Simulation summary

Within HSE06 hybrid DFT, TlPaOS2 in P4/mmm is found to have a calculated bandgap energy of 2.30 eV. Within HSE06 hybrid DFT, tetragonal LaCu$_2$PuO$_2$Te$_2$ in P4mm is found to have a calculated bandgap energy of 1.89 eV. Ag3TeSe in R32 was studied in HSE06 hybrid DFT, where its calculated bandgap energy equals 0.00 eV. Within HSE06 hybrid DFT, orthorhombic NiPO₄ in Cmcm, #63 is found to have a calculated bandgap energy of 0.00 eV. Within HSE06 hybrid DFT, monoclinic La$_3$OsCl$_3$ in P2$_1$/m is found to have a calculated bandgap energy of 0.11 eV. triclinic CaBr$_4$ in P$\bar{1}$ was studied in HSE06 hybrid DFT, where its calculated bandgap energy equals 2.94 eV. Within HSE06 hybrid DFT, tetragonal CuAlAsO in P4/nmm is found to have a calculated bandgap energy of 0.00 eV. Within HSE06 hybrid DFT, Cs2Cu5Se4 in Cmcm is found to have a calculated bandgap energy of 0.00 eV. Within HSE06 hybrid DFT, triclinic V$_2$O$_3$F$_3$ in P1 is found to have a calculated bandgap energy of 2.82 eV. HoAsS in Pnma was studied in HSE06 hybrid DFT (remark: 4f levels left out), where its calculated bandgap energy equals 0.00 eV. monoclinic Li$_3$Cu$_4$CoO$_8$ in C2/m was studied in HSE06 hybrid DFT, where its calculated bandgap energy equals 0.00 eV. Within HSE06 hybrid DFT, HgPtAsO6 in P-31c is found to have a calculated bandgap energy of 0.00 eV. trigonal TlMnSbCl$_6$ in P312 was studied in HSE06 hybrid DFT, where its calculated bandgap energy equals 3.81 eV. Within HSE06 hybrid DFT, BiCoSbO6 in P42nm is found to have a calculated bandgap energy of 0.49 eV. tetragonal Sr$_8$Sb$_5$I in I$\bar{4}$ was studied in HSE06 hybrid DFT, where its calculated bandgap energy equals 1.81 eV. K2TbPuTe4 in P2/m was studied in HSE06 hybrid DFT (remark: 4f levels left out), where its calculated bandgap energy equals 1.89 eV. Within HSE06 hybrid DFT, orthorhombic NiRh$_2$S$_4$ in Imma is found to have a calculated bandgap energy of 0.00 eV. monoclinic Ag$_2$Mg$_2$TeO$_6$ in C2/m was studied in HSE06 hybrid DFT, where its calculated bandgap energy equals 2.62 eV. orthorhombic Ra$_4$Mo$_3$O$_{10}$ in Immm was studied in r²SCAN+U, where its calculated bandgap energy equals 0.00 eV. Within HSE06 hybrid DFT, orthorhombic In$_2$WO$_6$ in P2$_1$2$_1$2$_1$ is found to have a calculated bandgap energy of 4.19 eV. trigonal AgCrNpO$_6$ in P$\bar{3}$1c was studied in r²SCAN+U, where its calculated bandgap energy equals 0.00 eV. Within r2SCAN meta-GGA, LaAlSi in I41md is found to have a calculated bandgap energy of 0.00 eV. Within GW (G0W0 from r²SCAN), α-Mg$_3$Sb$_2$ is found to have a calculated bandgap energy of 0.96 eV. Experimentally, it has a band gap of 0.82 eV (α, 298 K). Within HSE06 hybrid DFT, monoclinic Ba$_3$GaSb in C2/m is found to have a calculated bandgap energy of 0.00 eV. orthorhombic RbClO$_2$ in Cmcm was studied in HSE06 hybrid DFT, where its calculated bandgap energy equals 4.23 eV. Within HSE06 hybrid DFT, YSc4Sb5 in Immm is found to have a calculated bandgap energy of 0.00 eV. Within HSE06 hybrid DFT, monoclinic ordered Rb$_2$Ge$_{0.5}$Si$_{0.5}$S$_3$ in Cm is found to have a calculated bandgap energy of 3.53 eV. trigonal Rb$_3$KAu$_6$S$_5$ in P31m was studied in HSE06 hybrid DFT, where its calculated bandgap energy equals 2.94 eV. tetragonal RaPbF$_4$ in P4/nmm was studied in HSE06 hybrid DFT, where its calculated bandgap energy equals 5.26 eV. orthorhombic Ca$_3$Pd$_2$Ge$_3$ in Cmcm was studied in r2SCAN meta-GGA, where its calculated bandgap energy equals 0.00 eV. Within r2SCAN meta-GGA, orthorhombic La$_2$Co$_5$Ni$_5$ in Pmmm is found to have a calculated bandgap energy of 0.00 eV. tetragonal CaHfO$_3$ in P4/mbm was studied in HSE06 hybrid DFT, where its calculated bandgap energy equals 5.27 eV.